Computed values

formula; space group; case; method; remark; result
gas-phase reaction SiH2Cl2 → SiHCl + HCl; -; -; transition-state theory on ωB97M-V//PBE0-D3(BJ); not checked against measurements; "log10 of the high-pressure-limit rate constant in s⁻¹ at 200 °C -18.5; log10 of the high-pressure-limit rate constant in s⁻¹ at 300 °C -12.8; log10 of the high-pressure-limit rate constant in s⁻¹ at 400 °C -8.7"
corundum (aluminum(III) oxide); -; vacancy–carbon defect pair (V_{Al}–C_{Al}), charge -2, atom: O with 3 Al at 1.76 to 1.85 Å, 2.0 Å from the defect; r2SCAN; -; "O Bader charge q (ground state) -1.64 e; change in O Bader charge relative to the perfect crystal 0.03 e"
Co; P63/mmc; interstitial O at the prismatic ⟨a⟩ edge dislocation, Burgers vector 1/3⟨11-20⟩, line along [0001], glide plane (1-100), one defect per 8.2 Å of line; RPBE; the same calculation in r2SCAN missed its lab check in other metals; E_b to the dislocation, positive if attractive 1.07 eV
zinc-blende GaAs; F-43m; Ge on As's site, charge -1, no free-carrier scattering, 1e20 defects/cm³; HSE06 (partly with r2SCAN force constants) + T-matrix and Boltzmann transport; "the same calculation in r2SCAN missed its lab check on dopants that give free carriers; the change in the bonds probably reaches beyond the atoms calculated"; lattice thermal conductivity at 300 K with defect scattering from the mass difference only 46.2 W/m·K
near-interface regular Ga–O bond, a-HfO2 on a-InGa3Zn2O8; -; 2.2 Å into the amorphous InGa3Zn2O8 from interface 1, total charge 0, reaction: Ga-O + H2 → Ga-H + H-O; r2SCAN+rVV10 + transition-state theory with a kT/h prefactor; "one path at one site in one model; the bonds that change differ from those named; not checked against measurements"; "log10 of the ZPE-corrected forward rate constant in s⁻¹ at 125 °C -4.1; log10 of the ZPE-corrected forward rate constant in s⁻¹ at 400 °C 3.1; log10 k_r (s⁻¹, ZPE-corrected, T = 125 °C) -2.7; log10 k_r (s⁻¹, ZPE-corrected, T = 400 °C) 3.9"
W-doped polar orthorhombic (Pca2_1) HfO2 with W on 6.25% of the cation sites and compensating vacancies on 3.12% of the cation sites; -; cell and ions relaxed to zero stress, single Hf29W2O64 SQS cell, single-domain state, 1 along the long axis, 3 along P measured from the fluorite phase; r2SCAN; not checked against measurements; "stiffness tensor element c11 285 GPa; stiffness tensor element c22 358 GPa; stiffness tensor element c33 354 GPa; stiffness tensor element c23 107 GPa; stiffness tensor element c13 71 GPa; stiffness tensor element c12 102 GPa"
OF⁻ formation from gaseous HOF by electron-induced ion-pair dissociation with loss of H⁺; -; -; r2SCAN-D4//ωB97X-D3(BJ); not checked against measurements; 0 K thermochemical threshold energy 15.57 eV
O–F pair (neutral atoms, isolated); -; lowest state identified, atoms colliding head-on, vs. initial relative kinetic energy; scalar-relativistic PBE0; not checked against measurements; distance of closest approach at 3000 eV 0.1465 Å
LaCl3 surface with (10-10) orientation; -; reaction La(py)2* + 3 Cl* → La vacancy + LaCl3(py)2(g) (py = pyridine) at a top La atom (originally bonded to 8 Cl), lateral cell area of 1.96 nm²; ωB97M-V//r2SCAN+rVV10; "not checked against measurements; a state may be metastable"; desorption energy of the etching product 4.77 eV
reaction Si2H6* → 2 SiH3* on Si-terminated CoSi2(111) precovered with 1.8 PF3 per nm²; -; simulation cell of 1.12 nm² in the surface plane; harmonic transition-state theory on rev-vdW-DF2; this method missed its lab check on clean surfaces' barriers; "base-10 logarithm of the forward reaction rate constant in s⁻¹ at 200 °C 2.3; base-10 logarithm of the forward reaction rate constant in s⁻¹ at 300 °C 3.8; base-10 logarithm of the forward reaction rate constant in s⁻¹ at 400 °C 4.8; log10 of the backward rate constant in site⁻¹ s⁻¹ at 300 °C and unit coverages -6.6; log10 of the reactive uptake coefficient at 300 °C, excluding site blocking by the layer -7.8"
zincblende carborundum; -; molybdenum incorporated on the silicon sublattice (Mo_{Si}), charge q = 0, 2S = 2; r2SCAN + T-matrix and Boltzmann transport; "this method missed its lab check; leaves out scattering by the defect's spin or reorientation; may not be converged in the phonon mesh"; "n_defect for a 10% reduction in κ_L at 300 K 2.1e+18 cm⁻³; n_defect for a 50% reduction in κ_L at 300 K 6.6e+19 cm⁻³"
amorphous In-Ga-Zn oxide (In:Ga:Zn = 1:3:6); -; "O atom (neighbours Zn at 1.88 Å (which has 3 O), Zn at 1.96 Å (4 O), Zn at 2.03 Å (4 O), Zn at 2.08 Å (4 O); 2.53 Å from the defect) with the most spin in its sphere at interstitial H (charge 0; as H on metal; nearest metals Zn at 1.7 Å, Zn at 1.7 Å, Zn at 2.8 Å, Zn at 3.0 Å and Zn at 3.1 Å)"; LAK on r2SCAN geometries; "a learned potential made the glass; the structure isn't a minimum in HSE06; this form is never the stable one in HSE06"; "¹⁷O isotropic hyperfine coupling constant -42.0 MHz; smallest-magnitude principal value of the ¹⁷O hyperfine tensor 0.0 MHz; intermediate-magnitude ¹⁷O A-tensor principal component 1.0 MHz; oxygen-17 principal hyperfine parameter A of largest magnitude -127 MHz"
heavily Si-doped In2O3 (Ia-3) with 3.12% substitution on the In sublattice (9.5×10²⁰ cm⁻³); -; periodically repeated neutral dopants, site with 6 O neighbors and point symmetry -3, r2SCAN lattice constants of the pristine host, no SOC; r2SCAN; "the same calculation in HSE06 missed its lab check; another form is close in energy, and other methods may prefer it"; "absorption-edge blueshift of the pristine host in the rigid-band approximation (RBA) at equivalent electron doping 1.221 eV; m*_opt (undoped host, rigid bands, same electron concentration) 0.389 mₑ; unscreened ħω_p (undoped host, rigid bands, same electron concentration) 1.84 eV"
alpha-quartz silicon(IV) oxide; P3221, no. 154; beryllium incorporated on the silicon sublattice (Be_{Si}); r2SCAN with HSE06 band edges; a further charge may be stable; "max. stable charge state q 0.00 e; lowest value of q among the stable charge states -2 e"
gas-phase ion-pair formation e⁻ + Si(vinyl)F2 → SiF2⁻ + C2H3⁺ + e⁻; -; -; CCSD(T)//ωB97X-D3(BJ); not checked against measurements; 0 K thermochemical threshold energy 10.43 eV
In on Al's site near the interface of amorphous Al2O3 on amorphous InGaZn4O7; -; 5.3 Å into the amorphous Al2O3 from interface 1, at a site bonded to 4 O; HSE06; "one site in one model; shallow levels aren't counted"; stable defect charge from VBM to CBM of amorphous InGaZn4O7 0.00 e